{"formula": "PdYBaSe₃", "sg": "P2₁/m, No. 11", "xc": "r2SCAN+rVV10", "small-sphere absorption in water over the 400–700 nm range [μm²/μm³]": 6.1, "small-sphere absorption in water over the 700–1350 nm range [μm²/μm³]": 3.2}
{"formula": "K2Mg3H8", "sg": "C2/m", "xc": "DFT-r2SCAN", "heat of formation [eV per atom]": -0.3}
{"formula": "VZrSr₂O₆", "sg": "P1̄, No. 2", "xc": "r2SCAN+U", "heat of formation [eV per atom]": -3.3}
{"formula": "KRbF₃", "sg": "Imma, No. 74", "xc": "DFT-r2SCAN", "energy separation between the spin-up and spin-down valence band maxima [eV]": 0.00, "onset of opposite-spin states above the bottom of the conduction band [eV]": 5.19}